Simulation summary

Sc2Zr4Al3N3 [C2/c]
functional: r2SCAN
main component V_zz of the EFG tensor at Sc: 1.31 ×10²¹ V/m²
EFG asymmetry (Sc): 0.08
Sc quadrupolar coupling constant C_Q (absolute value): 6.98 MHz
highest nuclear quadrupole resonance frequency of scandium: 1.50 MHz